Computed values

1T-TiS2, [11-20], [1-100] shear strain component = +1.12%
functional: rVV10
frequency of the lowest Γ-point optical mode (negative values denote imaginary frequencies): 104.8 cm^-1

PbZn3SSe3 (Cm)
functional: DFT-PBEsol
computed direct band gap: 1.710 eV

MgZrRu4 (F-43m), +3% (001) biaxial strain, out-of-plane dimension fixed
functional: DFT-HSE06
computed bandgap: 0.00 eV

Y3AgZn2 (P4/mmm)
functional: DFT (LDA)
DOS near EF (about ±0.4 eV): 0.902 states/eV per atom

NaAgTe (Cmme)
functional: DFT-PBEsol
formation enthalpy: -0.37 eV/atom

Ca2BiNbO6 (C2/m)
functional: MACE-MPA-0 (machine-learned potential)
bulk modulus B0: 128 GPa

CuAlGe2O6 (R3), at 8 GPa
functional: rigid-ion Morse (force field)
volume: 8.6 Å³/atom

Sc6AsPS4 (C2/m)
functional: r2SCAN+rVV10
DOS near EF (about ±0.4 eV): 0.429 states/eV per atom